Computed values

Task: estimate the ωB97M-V/SMD//B3LYP-D4 result for the second transition state in the aqueous cleavage of the Si-N bond of Si(NHSiH3)(OSiH3)(OH)-NHSiH3 (a cluster model of silicon oxynitride) by HF (3 further explicit waters, etchant at 1 mol/L, associative path; at this point: Si-N breaks).
Answer: Si-N Wiberg bond order (bond to the leaving group) 0.16, intrinsic atomic orbital charge on the central Si 1.89 e and intrinsic atomic orbital charge on the leaving N -0.99 e

Q: What does ωB97M-V/SMD//B3LYP-D4 give for the second transition state in the aqueous cleavage of the Si-N bond of Si(NH2)2(OH)-NH2 (a cluster model of silicon nitride) by water (helped by H3PO4) (3 further explicit waters, etchant at 1 mol/L, associative path; at this point: 2 H transfers)?
A: The Si-N Wiberg bond order (bond to the leaving group) is 0.47, the intrinsic atomic orbital charge on the central Si is 1.78 e and the intrinsic atomic orbital charge on the leaving N is -0.77 e.

Task: estimate the ωB97M-V/SMD//B3LYP-D4 result for the first transition state in the aqueous cleavage of the Si-N bond of Si(NH2)2F-NHSiH3 (a cluster model of silicon nitride) by water (helped by H2SO4) (3 further explicit waters, etchant at 1 mol/L, its parts already together, associative path; at this point: Si-O forms).
Answer: Si-N Wiberg bond order (bond to the leaving group) 0.84, intrinsic atomic orbital charge on the central Si 1.88 e, intrinsic atomic orbital charge on the leaving N -1.20 e and Si-O Wiberg bond order (forming bond) 0.08